Calculated properties

Compound; Case; Method; Remark; Result
polar o-ZrO₂ with 12.5% of the cations replaced by In and 3.12% of the O sites left vacant as compensation; mechanically free, single SQS configuration Zr₂₈In₄O₆₂, uniform polarization flip, spacer layers turn polar and polar layers turn into spacers; LDA; "the same calculation in r2SCAN+rVV10 missed its lab check; real films switch at far lower fields"; "intrinsic E_c from the steepest slope of the path (forward) 8.1 MV/cm; intrinsic coercive field from max. dE/dP along the path, backward switching 6.1 MV/cm"
HBr adsorbed on Si-terminated tetragonal MoSi2(112); -; rev-vdW-DF2; -; Br-H bond length of the adsorbed species 1.47 Å
4H-silicon carbide; interstitial O adjacent to a C interstitial, polytype 4H, total charge Q = +1, local symmetry Cs; HSE06 at r2SCAN's lattice; -; "interatomic distance d_C–C from the defect C, averaged over 2 adjacent C atoms 1.455 Å; d(O–C) at the defect 1.452 Å"
gaseous SiHMeCl2; name: dichloro(methyl)silane; ωB97M-V//ωB97X-D3(BJ); the ion is at best metastable; AEA 0.00 eV
the aqueous cleavage of the Si-C bond of Si(CH3)2(OH)-CH3 (a cluster model of a low-k organosilicate) by water; 3 further explicit waters, in pure water, dissociative path; r2SCAN-D4/SMD//B3LYP-D4; "this method missed its lab check; no saddle was found, so a constrained structure stands in for it"; relative Gibbs energy of TS2 at 25 °C (forming Si–O bond, 3 H transfers, separated reactants = 0) 109.7 kJ/mol
gaseous BH(CO)⁺; doublet, cation of: carbonylhydridoboron; ωB97X-D3(BJ); -; "ZPVE 0.454 eV; harmonic wavenumber of the lowest-frequency vibration 131 cm-1; highest ν_harm 2874 cm-1"
the bcc W(110) / C11b WSi2(110) junction; listed from the bottom up, matched at 10:4 surface cells, strained by up to 0.5%, each crystal's close-packed rows turned from the last one's by 5°; PBEsol; "the same calculation in r2SCAN missed its lab check; an idealized interface"; work of adhesion between the lower W and the upper WSi₂ 4.96 J m⁻²
wurtzite AlN with B on 8.33% of the cation sites, with the dopants filling adjacent basal planes in turn; stress-free, Al44B4N48 cell, uniform polarization reversal through the layered hexagonal structure; LDA; "the same calculation in r2SCAN+rVV10 missed its lab check; real films switch at far lower fields"; "intrinsic E_c from the steepest slope of the path (forward) 31.8 MV/cm; intrinsic coercive field from max. dE/dP along the path, backward switching 31.8 MV/cm"
5-layer stack of WS2 in AbA CaC AcA CaC AcA stacking; registry given bottom first, anions in caps; HSE06-D3(BJ) on r2SCAN+rVV10 geometries; not checked against measurements; "ΔV (top vacuum − bottom vacuum) 48.8 mV; P_2D (out of plane, positive upward) 0.432 pC/m"
polar o-phase (Pca21) ZrO₂ (100) film with 6 layers of metal ions and vacuum on both sides; polar axis ∥ c, uncapped, with in-plane lattice relaxation, areas quoted as cut; PBEsol on r2SCAN+rVV10 geometries; not checked against measurements; energy of the uncleaved crystal above the bulk monoclinic phase (space group P21/c) 52.3 meV per cation
elementary step Ni(cyclo[CCHCHCHCH])(NO)(ads) → Ni(NO)(ads) + cyclo[CCHCHCHCH](ads) on the Ni(111) surface; -; RPBE//rev-vdW-DF2; "a ligand is bound by another atom than usual; close to its periodic image, so may depend on the cell's size"; activation energy (E_a) relative to the adsorbed reactant state 1.17 eV
MoF₃ adsorbate on Mo(111); -; rev-vdW-DF2; this method missed its lab check; "binding energy to the surface (negative if bound) -6.15 eV; formation energy relative to Mo(s), HF(g) and H₂(g) -4.64 eV"
Zn single atom + 2 V_Se2 (adjacent columns) in free-standing 1H-MoSe₂ monolayer; initial adsorption site, periodic layer of 77 atoms per supercell; HSE06+rVV10 on r2SCAN+rVV10 geometries; -; "absolute HOMO level on the vacuum scale, atom side -5.52 eV; energy of the lowest unoccupied state referenced to the atom-side vacuum level -4.53 eV"
amorphous Al₂O₃ with 7.2×10¹⁴ OH/cm²; "tetrakis(dimethylamido)hafnium adsorbed on a full inhibitor layer of ethanol (bound by EtOH + OH* → C2H5O* + H2O; 5.4 per nm²), 10 Pa gas pressure, 1.11 nm² cell"; transition-state theory on ωB97M-V//r2SCAN+rVV10; "not checked against measurements; one patch of a glass that a learned potential made; the slab has a lower form; with estimated vibrations"; log10 θ_eq of the intact molecule at 250 °C, neglecting reactions -7.1
glassy InGaZnO₄; O atom (bonded to 2 Ga and 1 Zn at 1.81 to 1.96 Å), quenched sample no. 3, free of defects; HSE06 on r2SCAN geometries; "such values missed their lab check; a learned potential made the glass"; ¹⁷O QCC (C_Q) 6.04 MHz
SiHCl₃ on Si-terminated C54-TiSi₂(111); -; RPBE//rev-vdW-DF2; "the same calculation in rev-vdW-DF2 missed its lab check; an adsorbed state has a lower form, perhaps behind a barrier; a pose with a barely broken bond is lower; some starts fell apart, so it may be short-lived"; "binding energy to the surface (negative if bound) 0.21 eV; reaction energy to form it from the gases HCl, SiH₄ and H₂ -1.93 eV"